Simulation summary

(101̄0)-oriented trigonal potassium bismuth disulfide surface (P3̄m1, No. 164), 10.5 Å film by optB86b-vdW → electron affinity 3.5 eV
(100)-oriented tetragonal HfGaAl surface (P4/nmm, No. 129), 7.7 Å film by DFT (PBEsol) → work function 4.2 eV
hexagonal WMo₂C₃ (P6̄2m, No. 189) by TM → density of states within about 0.4 eV of the Fermi level 0.207 states/eV per atom
InBiO4 (P2/c), neutral O vacancy (next to 2 Bi and 1 In), 24-atom cell, from the pure elements by rMS-RPBEl (remark: doubtful: it includes the strain energy of another functional's geometry) → formation energy 1.5 eV
Ti2TaNbC4 (P4mm), Sc substituting for Ti (site 1 of 2), 1 in 8 by optB88-vdW → density of states within about 0.4 eV of the Fermi level 0.271 states/eV per atom
triclinic Ga₇N₃Sb₂As₂ (P1, No. 1) by PET-OMAD-S (machine-learned potential) → volume 18 Å³ per atom
(001)-oriented triclinic Pb₅Sn₂S₇ surface (P1̄, No. 2), 9.2 Å film by HSE12s → ionization potential 4.9 eV
orthorhombic MgScPt₄Si₂ (Amm2, No. 38), neutral V_Pt (site 2 of 2), 24-atom cell by HSE06 hybrid DFT → density of states within about 0.4 eV of the Fermi level 0.278 states/eV per atom